Calculated properties

At the DFT-PBE level, InSc2N3 in Immm (at the lattice parameters of YSc2N3) shows a modulus of rigidity (Hill average) of 97.97 GPa and a modulus of elasticity (Hill average) of 241.0 GPa.